With DFT (r2SCAN), we obtain for OsLi₄O₅ (I4/m) a crystallographic density Dx of 5.78 g/cm3, an E_hull (compound itself excluded from the hull) of 17 meV/atom and a cohesive energy of 4.68 eV per atom.
With DFT (r2SCAN), we obtain for Ni₁₆Mn₆Si₇ G-phase a crystallographic density Dx of 7.22 g/cm3, an E_hull (compound itself excluded from the hull) of -41 meV/atom, a cohesive energy of 4.88 eV per atom and a N(EF) of 0.56 per eV per atom.
Calculations on half-Heusler PtTiGe (F4̄3m) with r²SCAN+rVV10 yield a crystallographic density Dx of 10.05 g/cm3, an E_hull (compound itself excluded from the hull) of -211 meV/atom and a cohesive energy of 5.99 eV per atom.
Calculations on Ir3Zn5 (Cmmm) with DFT (r2SCAN) yield a crystallographic density Dx of 13.73 g/cm3, an E_hull (compound itself excluded from the hull) of 49 meV/atom, a cohesive energy of 3.82 eV per atom and a N(EF) of 0.35 per eV per atom.
With DFT (r2SCAN), we obtain for NbMnCu₆Se₈ (F4̄3m) a crystallographic density Dx of 5.38 g/cm3, an E_hull (compound itself excluded from the hull) of 18 meV/atom and a cohesive energy of 3.81 eV per atom.
With DFT (r2SCAN), we obtain for SnAlV₆ (P4/mmm) a crystallographic density Dx of 6.29 g/cm3, an E_hull (compound itself excluded from the hull) of 36 meV/atom, a cohesive energy of 4.54 eV per atom and a N(EF) of 0.58 per eV per atom.
With DFT-PBEsol, we obtain for Ca7Sb3N2 (I4/mmm) a crystallographic density Dx of 3.88 g/cm3, an E_hull (compound itself excluded from the hull) of 31 meV/atom and a N(EF) of 0.28 per eV per atom.
Calculations on CdAlSbTe (Pca21) with DFT (r2SCAN) yield a crystallographic density Dx of 5.04 g/cm3, an E_hull (compound itself excluded from the hull) of 12 meV/atom and a cohesive energy of 2.77 eV per atom.
Calculations on Sc₈N₅ (R3̄m) with DFT (r2SCAN) yield a crystallographic density Dx of 3.77 g/cm3, an E_hull (compound itself excluded from the hull) of 28 meV/atom, a cohesive energy of 5.98 eV per atom and a N(EF) of 0.48 per eV per atom.
Calculations on TlICl₄ (Fddd) with DFT (r2SCAN) yield a crystallographic density Dx of 3.95 g/cm3 and a cohesive energy of 2.03 eV per atom.
Calculations on Al₂Zn₃Te₆ (R3) with DFT (r2SCAN) yield a crystallographic density Dx of 5.04 g/cm3, an E_hull (compound itself excluded from the hull) of 17 meV/atom and a cohesive energy of 2.84 eV per atom.
Calculations on Zr₃C₂S (P6₃/mmc) with DFT (r2SCAN) yield a crystallographic density Dx of 6.19 g/cm3, an E_hull (compound itself excluded from the hull) of -8 meV/atom, a cohesive energy of 7.24 eV per atom and a N(EF) of 0.18 per eV per atom.